Computed values

| Crystal | Symmetry | System | Theory | Calculated bandgap [eV] | lab value |
|---|---|---|---|---|---|
| ordered Sr₀.₇₅Ca₀.₂₅Br₂ | I4/mmm, no. 139 | +3% uniaxial strain along [001], other dimensions held | B1WC | 4.95 | - |
| Al₂SnO₅ | Cmcm, no. 63 | on the lattice of Al2TiO5 | B3LYP | 5.81 | - |
| Mg2GeO4 | Fd-3m | +3.6% uniaxial strain along [001], other dimensions held | DFT-HSE06 | 4.92 | Mg2GeO4 (spinel, Fd-3m): optical gap = 5.1 eV (film, spectroscopic ellipsometry) |
| Fr₂NbOF₅ | I4mm, no. 107 | -4.5% uniaxial strain along [100] | DFT-HSE06 | 6.26 | - |
| CuC2N3 | Cmcm | +2% biaxial strain in the (010) plane | r²SCAN+D3(BJ) | 2.34 | - |
| LaZrGe | Fmmm, no. 69 | - | HSE12s | 0.00 | - |
| AlSiS₃ | P3̄1m, no. 162 | - | DD-RSH-CAM | 3.70 | - |
| LaTaGe | P4/nmm, no. 129 | - | optB86b-vdW | 0.00 | - |